First-principles data

PdCo (R-3m), (11-20) facet, 5.4 Å thick; LDA (remark: doubtful: it includes the strain energy of another functional's geometry); surface energy σ: 2.38 J/m2
B1 YSb, (001) facet, 18.3 Å thick; PBEsol; surface energy σ: 0.63 J/m2
CoPtO2 (R-3m), (11-20) facet, 5.6 Å thick; PET-OMat-S (machine-learned potential); surface energy σ: 1.44 J/m2
Pb3S2Se (I4/mmm), (110) facet, 6.0 Å thick; PBEsol; surface energy σ: 0.18 J/m2
wurtzite InP (P63mc), (10-10) facet, 7.3 Å thick; LDA; surface energy σ: 0.69 J/m2; vs experimental value: InP (F-43m): surface energy 0.86 J/m² ((110) face, fracture surface energy)
Ga2AlPAs2 (I-4m2), (100) surface, 4.0 Å film; PET-OMat-S (machine-learned potential); surface energy σ: 0.52 J/m2
B1 GdN, (001) facet, 15.0 Å thick; SevenNet-l3i5 (machine-learned potential); surface energy σ: 0.80 J/m2
Al2AsBi (P3m1), (11-20) surface, 4.2 Å film; PBE (remark: doubtful: it includes the strain energy of another functional's geometry); surface energy σ: 0.37 J/m2